Computed values

V₂CN (#123) (using the Ti₂CN cell parameters) was studied in DFT-PBE, where its mean distance to the nearest neighbour equals 2.144 Å and its mean distance from the V site to its 6 nearest neighbours equals 2.144 Å. Pb₅C₄Ge (#160) was studied in PET-OMAD-S (machine-learned potential), where its formation energy equals 1.31 eV/atom. Within DFT (r2SCAN), the aluminum indium nitride Al₃InN₄ (#38) (Ima2 configuration) is found to have a calculated band gap of 2.44 eV. Within LDA (VWN), MnIr2Au (Pmm2) (remark: not the ground state) is found to have a calculated band gap of 0.00 eV.